crystal; space group; system; functional; remark; result
rhombohedral Na4LiF5; R-3m; point defect Hg(Na) (site 1 of 2), 1 in 12; AM05; doubtful; "net spin magnetisation per cell 0.123 μB; largest local magnetic moment (spin contribution) 0.056 μB"
MgZn2O3; P3m1; Li substituting for Mg (site 1 of 2), 1 in 6; r2SCAN; doubtful; "net spin magnetisation per cell 0.300 μB; largest local magnetic moment (spin contribution) 0.030 μB"
monoclinic MgZn7O8; Pm; point defect Cu(Zn) (site 7 of 7), 14.3% Cu; PBE+U; -; "net spin magnetisation per cell 1 μB; largest local magnetic moment (spin contribution) 0.796 μB"
Li3BN2; I41/amd; neutral B vacancy, 24-atom cell; r2SCAN; -; "net spin magnetisation per cell 1 μB; largest local magnetic moment (spin contribution) 0.347 μB"
In2AsP; P3m1; Fe substituting for In (next to 1 As and 3 P), 1 in 18; HSE06; -; "net spin magnetisation per cell 1 μB; largest local magnetic moment (spin contribution) 2.300 μB"
cubic AlN; F-43m; point defect Cd(Al), 1 in 27; r2SCAN; -; "net spin magnetisation per cell 1 μB; largest local magnetic moment (spin contribution) 0.131 μB"
zinc-blende BP; F-43m; point defect Si(P), 1 in 27; LAK; doubtful: the moment doesn't fit the electron count, so bands are partly filled on this k-mesh; "net spin magnetisation per cell 0.778 μB; largest local magnetic moment (spin contribution) 0.037 μB"
monoclinic GeSi2N4; Pm; neutral point defect V(N) (site 5 of 8), 28-atom cell; PBE; doubtful; "net spin magnetisation per cell 0.458 μB; largest local magnetic moment (spin contribution) 0.066 μB"
rhombohedral WMoS4; R3m; point defect Sb(S) (site 4 of 4), 1 in 16; PBE+D3(BJ); doubtful: the moment doesn't fit the electron count, so bands are partly filled on this k-mesh; "net spin magnetisation per cell 0.782 μB; largest local magnetic moment (spin contribution) 0.109 μB"
monoclinic Rb2GeS3; C2/m; point defect Br(S) (site 1 of 3), 5.56% Br; PBEsol; -; "net spin magnetisation per cell 1 μB; largest local magnetic moment (spin contribution) 0.161 μB"
hexagonal CsVBr3; P6_3/mmc; neutral point defect v(V), 30-atom cell; r2SCAN+D3(BJ); not the ground state; "net spin magnetisation per cell 13 μB; largest local magnetic moment (spin contribution) 2.416 μB"
akimotoite (MgSiO3); -; point defect Bi(Mg), 1 in 8; PBE+D3; -; "net spin magnetisation per cell 1 μB; largest local magnetic moment (spin contribution) 0.506 μB"
MgZnO2; R-3m; Au substituting for Zn, under -1.5% of biaxial strain in the (0001) plane ({111} on the underlying cubic axes), 25% Au; revPBE+D3(BJ); -; "net spin magnetisation per cell 1 μB; largest local magnetic moment (spin contribution) 0.445 μB"
natisite-type Li2TiSiO5; -; point defect Bi(Ti), 1 in 4; r2SCAN; -; "net spin magnetisation per cell 1 μB; largest local magnetic moment (spin contribution) 0.219 μB"
triclinic HfSn4S7Se3; P1; point defect P(Se) (site 1 of 3), 1 in 6; PBE; doubtful: the moment doesn't fit the electron count, so bands are partly filled on this k-mesh; "net spin magnetisation per cell 0.873 μB; largest local magnetic moment (spin contribution) 0.301 μB"
tetragonal Li2MnNiO4; I-4m2; neutral point defect Ni(Mn), 32-atom cell; PBE; doubtful; net spin magnetisation per cell 11.83 μB
monoclinic Al4Te2SeS; Pm; point defect As(S), 1 in 4; PBE; -; "net spin magnetisation per cell 0.996 μB; largest local magnetic moment (spin contribution) 0.254 μB"
Ge5SiN8; I-4; neutral Ge vacancy (site 1 of 2), 28-atom cell; PBEsol; -; net spin magnetisation per cell 4 μB
cubic InN; -; point defect Fe(In), 1 in 16; AM05; -; "net spin magnetisation per cell 4.926 μB; largest local magnetic moment (spin contribution) 3.359 μB"
laitakarite (Bi4Se3); R-3m; neutral Bi vacancy (next to 6 Se), 28-atom cell; r2SCAN+D3(BJ); doubtful: the moment doesn't fit the electron count, so bands are partly filled on this k-mesh; "net spin magnetisation per cell 0.556 μB; largest local magnetic moment (spin contribution) 0.064 μB"
monoclinic Sc4GaAl3N8; Pm; neutral point defect V(Al) (site 1 of 3), 32-atom cell; RPBE; doubtful: the moment doesn't fit the electron count, so bands are partly filled on this k-mesh; "net spin magnetisation per cell 1.352 μB; largest local magnetic moment (spin contribution) 0.216 μB"
monoclinic Mg2GeSiN4; P2_1; point defect Bi(Mg) (site 1 of 2), 1 in 8; AM05; -; "net spin magnetisation per cell 0.999 μB; largest local magnetic moment (spin contribution) 0.417 μB"
thortveitite (Sc2Si2O7); C2/m; point defect Mg(Sc), 25% Mg; PBE; -; "net spin magnetisation per cell 0.999 μB; largest local magnetic moment (spin contribution) 0.166 μB"
orthorhombic Na2SiO3; Cmc2_1; neutral point defect V(Na), 36-atom cell; LDA; -; "net spin magnetisation per cell 0.994 μB; largest local magnetic moment (spin contribution) 0.128 μB"
monoclinic SnPS3; Pc; point defect Al(Sn) (9-fold site), 25% Al; r2SCAN+rVV10; -; "net spin magnetisation per cell 1 μB; largest local magnetic moment (spin contribution) 0.256 μB"
spinel ZnGa2O4; Fd-3m; point defect N(O), 12.5% N; PBE; -; "net spin magnetisation per cell 1 μB; largest local magnetic moment (spin contribution) 0.407 μB"
RbLaS2; R-3m; neutral S vacancy, under -2% of biaxial strain in the (0001) plane, 28-atom cell; HSE06; doubtful; net spin magnetisation per cell 0.000 μB
hexagonal CrVS4; P-6m2; neutral point defect v(S) (next to 3 V), 24-atom cell; LDA; doubtful; net spin magnetisation per cell 0.001 μB
rhombohedral In2SeS; R3m; point defect Br(S) (site 2 of 2), 1 in 8; LDA; doubtful: the moment doesn't fit the electron count, so bands are partly filled on this k-mesh; "net spin magnetisation per cell 0.556 μB; largest local magnetic moment (spin contribution) 0.074 μB"
WO3; P4/nmm; neutral W interstitial, 32-atom cell; r2SCAN; doubtful: the moment doesn't fit the electron count, so bands are partly filled on this k-mesh; "net spin magnetisation per cell 3.185 μB; largest local magnetic moment (spin contribution) 2.168 μB"
cotunnite (PbCl2); -; point defect Sb(Pb), 25% Sb; RPBE; doubtful; "net spin magnetisation per cell 0.199 μB; largest local magnetic moment (spin contribution) 0.077 μB"
rhombohedral Al3NO3; R-3m; point defect Si(N), 1 in 4; PBE+D3(BJ); doubtful; "net spin magnetisation per cell 0.115 μB; largest local magnetic moment (spin contribution) 0.070 μB"